Formula, Space group, System, Theory, Remark, Result
RhCs2F4Cl2, I4/mmm, -, r2SCAN+D3(BJ), -, maximum site-projected spin moment 0.665 μB
Nb2TaHfS8, -, "tellurium-for-sulfur substitution (Te_{S}) (next to 2 Nb and 1 Ta) in a sheet, 1 in 24", rMS-RPBEl, -, N(E) within ~0.4 eV of EF 0.364 states/eV per atom
SnPt5, C2/m, -, MACE-MPA-0 (machine-learned potential), -, average volume per atom 16.4 Å3/atom
(100)-oriented tetragonal TlS surface, I4/mcm, 3.8 Å film, HSE06 hybrid DFT, -, ionization potential (IP) 6.00 eV
CuSnBiTe3, P21/m, "(010) surface, 4.2 Å film", r2SCAN meta-GGA, -, specific surface energy 0.19 J m-2
In2Ir2La, I4/mmm, -, r2SCAN meta-GGA, -, length of lattice vector a 4.353 Å; cell length c 11.68 Å; ρ 11.29 g cm⁻³; mean NN distance 2.739 Å; closest atom–atom distance 2.427 Å
AgInSn, P2/m, -, r2SCAN meta-GGA, -, length of lattice vector a 6.857 Å; lattice constant b 3.080 Å; cell length c 6.873 Å
Hf4N5, I4/m, "P substituting for N (4-fold site), 1 in 20", DFT (PBEsol), -, N(E) within ~0.4 eV of EF 0.186 states/eV per atom
ordered Mg0.125Zn0.875S0.125Se0.875, Cm, "copper-for-zinc substitution (Cu_{Zn}) (site 5 of 5), 7.14% Cu", r2SCAN+rVV10, "doubtful: the moment doesn't fit the electron count, so bands are partly filled on this k-mesh", total spin moment ms of the cell 0.820 μB; maximum site-projected spin moment 0.295 μB
(101)-oriented Ta3B2 surface, P4/mbm, 8.7 Å film, PET-OMat-S (machine-learned potential), -, specific surface energy 3.47 J m-2
(100)-oriented RhV surface, Cmmm, 8.6 Å film, BEEF-vdW, doubtful: it includes the strain energy of another functional's geometry, specific surface energy 2.77 J m-2
Cr2NbSe6, C2/m, "ultrathin sheet, 1 layer", HISS, -, net magnetic moment μ 0.63 μB per atom
(001)-oriented TlCl surface, Fm-3m, 12.7 Å film, HSE06 hybrid DFT, -, mean NN distance 2.996 Å; geometric slab thickness excluding atomic radii 9.840 Å; closest atom–atom distance 2.992 Å
VNaCs2Cl6, Fm-3m, "tellurium-for-chlorine substitution (Te_{Cl}), 16.7% Te", r2SCAN meta-GGA, -, length of lattice vector a 10.60 Å; ⟨dNN⟩ at the dopant site 2.484 Å; change in cell volume per atom 7.726 %
AlCuTi, Imma, "gallium-for-aluminum substitution (Ga_{Al}), 1 in 12", PBEsol+DMFT, -, largest long-lived d-shell local moment in the paramagnetic state 0.540 μB; largest instantaneous d-shell moment m_inst 1.723 μB
ordered In0.625Al0.375P0.875As0.125, R3m, "neutral indium-site vacancy (V_{In}) (site 2 of 5), 64-atom cell, from the pure elements", AM05, doubtful: it includes the strain energy of another functional's geometry, formation energy 4.10 eV